Na₃SF(010) slab (space group Pnma) by r2SCAN+rVV10 -> specific surface energy 0.6 J m⁻²
MnRh₃(100) slab (space group Pm3̄m) by r2SCAN+rVV10 -> specific surface energy 2.8 J m⁻²
V₃SiC(130) slab (space group Cmcm) by r2SCAN -> specific surface energy 2.0 J m⁻²
Pt₃Si(031) slab (space group Pnma) by r2SCAN -> specific surface energy 1.6 J m⁻²